{"compound": "SrYGa4", "space_group": "I-4m2", "method": "MACE-MPA-0 (machine-learned potential)", "formation energy from the elements [eV atom⁻¹]": -0.5}
{"compound": "PtS6SnZr", "space_group": "Cm, #8", "method": "HSE06", "theoretical largest energy gap near the Fermi level [eV]": 1.956, "theoretical HOMO-LUMO gap [eV]": 1.956}
{"compound": "Pt2Ni", "space_group": "I4/mmm", "system": "(100) surface, 8.1 Å film", "method": "HSE06", "remark": "doubtful: it includes the strain energy of another functional's geometry", "surface energy σ [J/m2]": 2.0}
{"compound": "Ga4La9", "space_group": "I4/m, #87", "system": "(110) slab, 8.6 Å film", "method": "r2SCAN", "surface energy σ [J/m2]": 1.0}
{"compound": "CuFe2Ni2Ru", "space_group": "C2, #5", "method": "PBEsol", "mean interatomic distance between ruthenium and its 12 nearest neighbouring atoms [Å]": 2.516, "mean interatomic distance between iron and its 12 nearest neighbouring atoms [Å]": 2.511}
{"compound": "GaMgO4V", "space_group": "Imma, #74", "method": "optPBE-vdW", "density of states N(E) averaged over approximately EF ± 0.4 eV [states/eV per atom]": 0.356, "spin polarisation of the electronic states near the Fermi level [%]": 95.35, "largest local spin magnetic moment μ_spin [μB]": 1.795}
{"compound": "1T-Se2Sn", "system": "Mo substitutional on Sn, 1 in 9", "method": "OFR2", "remark": "doubtful: it includes the strain energy of another functional's geometry", "substitution energy E_sub [eV]": 0.7}
{"compound": "ordered In0.5Ga0.5Se", "space_group": "C2/m, #12", "system": "two-dimensional structure, 1 layer", "method": "MACE-MPA-0+D3(BJ) (machine-learned potential)", "energy of cleavage [J/m2]": 0.3}